reaction Ni(tmeda)Cl2* + Si(CH3)3* → Ni(tmeda)Cl* + SiCl(CH3)3* on Ni(111), tmeda: tetramethylethylenediamine by RPBE//rev-vdW-DF2 (remark: this method puts whole depositions too far uphill) => reaction energy (each species adsorbed separately) -0.78 eV
*HCN → *CH + *N over Ir(111) by rev-vdW-DF2 (remark: not checked against measurements) => reaction energy (each species adsorbed separately) -0.89 eV
AlH(CH3)2Cl* + RhCl2* → AlH(CH3)Cl* + Rh(CH3)Cl2* step on the (110) surface of RhAl with mixed Al/Rh termination by optB88-vdW//rev-vdW-DF2 (remark: this method puts whole depositions too far uphill; a bond is so stretched that an adsorbate may be little more than its pieces) => reaction energy (each species adsorbed separately) 0.07 eV
reaction H2* → 2 H* on Ru(0001) precovered with 2.9 tmm per nm², 1.02 nm² cell, tmm: trimethylenemethane by rev-vdW-DF2 (remark: not checked against measurements; an adsorbed state may be short-lived) => reaction energy (each species adsorbed separately) -0.58 eV